{"formula": "amorphous SiO2 surface model (OH coverage = 4.1 nm⁻²)", "case": "band of the symmetric Si-Cl stretch of Cl bonded to Si (one mode per cell) at the reacting site before the step O-H* + O-SiCl3* → (O)2SiCl2* + HCl (earlier: SiCl4 binds at O-H and loses Cl as HCl), in-plane cell area of 1.5 nm²", "xc": "rev-vdW-DF2", "remark": "not checked against measurements; one small patch, and a learned potential made the glass; less sure, as it couples to atoms that were held", "infrared intensity (per cell, field normal to the surface) [km/mol]": 14}